DFT results

| formula | space group | system | theory | remark | result |
|---|---|---|---|---|---|
| Al2NP | P3m1 | (11-20) surface, 10.5 Å film | DFT (r2SCAN) | - | ionization potential 5.2 eV |
| IrCoAl2 | - | slab model of the (110) surface, about 8 Å thick, with Ag for the outermost Al | DFT (LDA) | - | D(E) averaged from about 0.2 eV below to about 0.2 eV above EF 1.082 states/eV per atom; spin polarisation near the Fermi level -36.77 %; maximum local spin moment 1.217 Bohr magnetons |
| HgMg4ZnS4Se2 | Cm | - | DFT (r2SCAN) | - | mean interatomic distance between zinc and its 4 nearest neighbouring atoms 2.418 Å; mean interatomic distance between magnesium and its 4 nearest neighbouring atoms 2.488 Å |
| PdPtSe2S2 | P-1 | sheet, 2 layers | HSE06@PBE | - | EA 4.1 eV |
| AuGaAl | P4mm | - | DFT (PBEsol) | - | minimum optical phonon frequency ω_min at the Γ point (imaginary modes negative) 55.33 cm-1 |
| sodium antimonite | C2/c | - | DFT (r2SCAN) | - | orientationally averaged effective hole mass (harmonic average) 1.083 m_0 |
| Mg5Pb | P-62m | Sn substituting for Mg (next to 10 Mg and 2 Pb), 1 in 30 | optB88-vdW | doubtful: it includes the strain energy of another functional's geometry | substitution energy -0.1 eV |
| calcium hydride | Fm-3m | (1 1 0) surface, 5.7 Å film | DFT (LDA) | - | ionization potential 3.3 eV |
| Ti4CoIr3Sb4 | P-43m | - | DFT (r2SCAN) | - | ΔHf -0.9 eV/atom |
| Ge3SiO8 | P2/m | N substituting for O (site 3 of 4), 12.5% N | DFT (PBE) | - | total spin magnetic moment of the cell 1 Bohr magnetons |
| PbFCl-type calcium hydride bromide | - | - | PBE+D3(BJ) | - | ΔHf -1.5 eV/atom |
| α-magnesium hydride | P4_2/mnm | (1 0 0) surface, 15.6 Å film | DFT (PBEsol) | - | film thickness measured between the outermost atomic centers 15.47 Å; minimum interatomic distance 1.883 Å |